First-principles data

SrScNiAs2 [I-4m2] | PET-OMat-S (machine-learned potential) | heat of formation: -0.91 eV per atom
La₃ScO₆ [R3̄, #148] | MACE-MPA-0 (machine-learned potential) | heat of formation: -3.63 eV per atom
T2-MgAl₂C₂ [P3̄m1, #164] | r2SCAN meta-GGA | heat of formation: -0.25 eV per atom
YTlSe3 [R3m] | MACE-MPA-0+D3(BJ) (machine-learned potential) | heat of formation: -1.02 eV per atom
K₄Br₂IClF₄ [Amm2, #38] | DFT (PBEsol) | heat of formation: -1.89 eV per atom
LiSc₂O₃H [Immm, #71] | mBEEF (remark: doubtful: it includes the strain energy of another functional's geometry) | heat of formation: -2.63 eV per atom
RuIr2Zn6Pd3 [Cmmm] | DFT-LDA (remark: doubtful: it includes the strain energy of another functional's geometry) | heat of formation: -0.32 eV per atom
HfTiVN₃ [Imm2, #44] | DFT-LDA (remark: doubtful: it includes the strain energy of another functional's geometry) | heat of formation: -1.84 eV per atom
Sc₄RuAg₃ [P4/mmm, #123] | DFT (PBEsol) | heat of formation: -0.40 eV per atom
HgZnSe₂ [Pmc2₁, #26] | MACE-MPA-0 (machine-learned potential) | heat of formation: -0.46 eV per atom
cubic perovskite CsMgCl₃ | DFT (PBEsol) | heat of formation: -2.01 eV per atom
Sr3Mg2CoO6 [C2] | HSE06 hybrid DFT | heat of formation: -2.49 eV per atom
Y2Ga2AlN5 [R3m] | OFR2 (remark: doubtful: it includes the strain energy of another functional's geometry) | heat of formation: -1.03 eV per atom
CsLiSeO₄ [F4̄3m, #216] | WC | heat of formation: -1.44 eV per atom
Cs2Ag2HfSe4 [C222] | HSE06 hybrid DFT | heat of formation: -1.14 eV per atom
KH2I [P21/m] | SCAN+rVV10 | heat of formation: -0.89 eV per atom
HfRuTiSi₂ [I4̄m2, #119] | DFT (PBEsol) | heat of formation: -0.70 eV per atom
V₄I₃Br₅ [Cm, #8] | BEEF-vdW (remark: not the ground state) | heat of formation: -0.93 eV per atom
Ti₂V₃CN₄ [P6̄m2, #187] | PET-OMat-S (machine-learned potential) | heat of formation: -1.03 eV per atom
TiRuRhGe [F-43m] | HSE06 hybrid DFT | heat of formation: -0.85 eV per atom
RhCu₂Al [P4/mmm, #123] | HSE06 hybrid DFT (remark: doubtful: it includes the strain energy of another functional's geometry) | heat of formation: -0.54 eV per atom
LaHfNi₂ [Amm2, #38] | DFT (PBEsol) | heat of formation: -0.27 eV per atom
Mo₂Ge [I4/mmm, #139] | DFT (PBEsol) | heat of formation: -0.06 eV per atom
Zr₃Mo₃C₄ [C2, #5] | DFT (PBEsol) | heat of formation: -0.43 eV per atom